First-principles data

Ba2TiO4 (I4/mmm) was studied in MACE-MPA-0 (machine-learned potential), where its elastic stiffness c44 equals 44.88 GPa.